First-principles data

formula & space group & system & theory & remark & result \\
\hline
Sc5Bi & Cmmm & - & r2SCAN+D3(BJ) & - & D(E) averaged from about 0.2 eV below to about 0.2 eV above EF 1.529 states/eV per atom \\
V5RuGe2 & P-4m2 & -2.4% uniaxial strain along [100] & AM05 & - & D(E) averaged from about 0.2 eV below to about 0.2 eV above EF 0.563 states/eV per atom \\
Ca2Ir4LiSi3 & P-4m2 & - & DFT (PBEsol) & - & D(E) averaged from about 0.2 eV below to about 0.2 eV above EF 0.342 states/eV per atom; Voigt–Reuss–Hill shear modulus 58.77 GPa; isotropic Young's modulus in the Voigt–Reuss–Hill (VRH) scheme 155.9 GPa; elastic stiffness c11 231.7 GPa; elastic stiffness c12 102.0 GPa; elastic stiffness c13 118.2 GPa \\
Zr3Se & Cmcm & - & optB88-vdW & - & D(E) averaged from about 0.2 eV below to about 0.2 eV above EF 0.646 states/eV per atom \\
ZrTiTe4 & P2/m & -2% uniaxial strain along [001] & HSE06+D3(BJ) & doubtful & D(E) averaged from about 0.2 eV below to about 0.2 eV above EF 0.202 states/eV per atom \\
Mn5Rh & P4/mmm & - & MS2 & - & D(E) averaged from about 0.2 eV below to about 0.2 eV above EF 0.836 states/eV per atom; spin polarisation in the vicinity of the Fermi level -40.34 %; highest spin magnetic moment among all atomic sites 3.868 Bohr magnetons \\
Hf2GaSi2 & Immm & - & r2SCAN meta-GGA & - & D(E) averaged from about 0.2 eV below to about 0.2 eV above EF 0.401 states/eV per atom \\
LuNi2 Laves phase & - & - & r2SCAN meta-GGA & - & D(E) averaged from about 0.2 eV below to about 0.2 eV above EF 0.596 states/eV per atom; Voigt–Reuss–Hill shear modulus 59.41 GPa; isotropic Young's modulus in the Voigt–Reuss–Hill (VRH) scheme 156.6 GPa; elastic stiffness c11 201.6 GPa; elastic stiffness c12 114.0 GPa; elastic stiffness c44 72.86 GPa \\
Li3In2 & R-3m & -1% biaxial strain in the (0001) plane & LAK & - & D(E) averaged from about 0.2 eV below to about 0.2 eV above EF 0.187 states/eV per atom \\
Co8Ge & I4/mmm & - & AM05 & - & D(E) averaged from about 0.2 eV below to about 0.2 eV above EF 1.083 states/eV per atom; spin polarisation in the vicinity of the Fermi level -56.40 %; highest spin magnetic moment among all atomic sites 1.454 Bohr magnetons \\
Hf2MoSe3Te3 & P3m1 & - & vdW-DF3-opt1 & - & D(E) averaged from about 0.2 eV below to about 0.2 eV above EF 0.305 states/eV per atom \\
NbMo3 & Immm & - & DFT (PBEsol) & - & D(E) averaged from about 0.2 eV below to about 0.2 eV above EF 0.497 states/eV per atom; Voigt–Reuss–Hill shear modulus 112.7 GPa; isotropic Young's modulus in the Voigt–Reuss–Hill (VRH) scheme 294.8 GPa; νH 0.308; vL (polycrystal) 6.371 km s⁻¹; transverse acoustic velocity vT in polycrystalline form 3.357 km s⁻¹ \\
Zn2Ge3 & C2/m & on the lattice of Mg2Ge3 & r2SCAN meta-GGA & - & D(E) averaged from about 0.2 eV below to about 0.2 eV above EF 0.464 states/eV per atom \\
Mg2Y3Sn & P-3m1 & - & r2SCAN meta-GGA & - & D(E) averaged from about 0.2 eV below to about 0.2 eV above EF 0.598 states/eV per atom \\
Mn7Ni & Pmmm & +1.5% biaxial strain in the (001) plane & r2SCAN meta-GGA & doubtful & D(E) averaged from about 0.2 eV below to about 0.2 eV above EF 0.939 states/eV per atom; spin polarisation in the vicinity of the Fermi level -8.40 %; highest spin magnetic moment among all atomic sites 2.855 Bohr magnetons \\
WNiP & P-62m & - & rSCAN & - & D(E) averaged from about 0.2 eV below to about 0.2 eV above EF 0.674 states/eV per atom \\
Zr5Se4 & I4/m & +1% uniaxial strain along [110] & DFT (PBEsol) & - & D(E) averaged from about 0.2 eV below to about 0.2 eV above EF 0.643 states/eV per atom; energy relative to the unstrained structure 0.583 meV/atom; uniaxial stress (tension positive) 0.851 GPa \\
Ta2Nb2CN3 & Cm & - & LDA (VWN) & - & D(E) averaged from about 0.2 eV below to about 0.2 eV above EF 0.327 states/eV per atom \\
YbPd2Pt & P4/mmm & +1.6% biaxial strain in the (001) plane & r2SCAN+D3(BJ)-ATM & doubtful: the average over energy may be far from the value at the Fermi level itself, and can even change the other way & D(E) averaged from about 0.2 eV below to about 0.2 eV above EF 4.506 states/eV per atom \\
KCaNb2O6 & Cmmm & - & HSEsol & - & D(E) averaged from about 0.2 eV below to about 0.2 eV above EF 0.137 states/eV per atom \\
Hf4BP3 & Pm-3m & at 4.5 GPa & HSE12s & - & D(E) averaged from about 0.2 eV below to about 0.2 eV above EF 0.230 states/eV per atom \\
CsCl-type lead selenide & - & at 4 GPa & DFT-LDA & doubtful & D(E) averaged from about 0.2 eV below to about 0.2 eV above EF 0.529 states/eV per atom \\
IrPtGe2Si2 & R-3m & +2.4% biaxial strain in the (0001) plane & r2SCAN+rVV10 & - & D(E) averaged from about 0.2 eV below to about 0.2 eV above EF 0.222 states/eV per atom \\
AgAu2Pb & Cmc21 & - & rev-vdW-DF2 & doubtful & D(E) averaged from about 0.2 eV below to about 0.2 eV above EF 0.369 states/eV per atom \\